DFT results

clean Cu(100) surface, C atom (in C6H18N3Ti; bonded to 3 H and N; one of 6 alike) of the adsorbed product of the step Ti(NMe2)4 → Ti(NMe2)3* + NMe2*, 0.99 nm⁻² coverage / r²SCAN+rVV10 (remark: the product may have lower forms) / minimum C–H bond length 1.09 angstrom / longest C-H bond distance 1.10 angstrom / r(C-N) 1.45 angstrom / Δz above the uppermost heavy atom of the adsorbate-free surface 4.5 angstrom
bare wurtzite ZnO(10-10), C atom (in C2H6N; bonded to 3 H and N; one of 2 alike) of the adsorbed product of the step Zr(NMe2)4 → Zr(NMe2)3* + NMe2*, coverage 0.75 per nm² / r²SCAN+rVV10 (remark: the product may have lower forms) / minimum C–H bond length 1.09 angstrom / longest C-H bond distance 1.10 angstrom / r(C-N) 1.47 angstrom / Δz above the uppermost heavy atom of the adsorbate-free surface 2.3 angstrom
monoclinic HfO2(-111) hydroxylated to 2.3 bridged and 2.3 terminal OH groups/nm², C atom (bonded to 3 H and Zn) of intact adsorbed ZnMe2, 0.76 nm⁻² coverage / r²SCAN+rVV10 / minimum C–H bond length 1.09 angstrom / longest C-H bond distance 1.10 angstrom / r(C-Zn) 1.95 angstrom / Δz above the uppermost heavy atom of the adsorbate-free surface 1.2 angstrom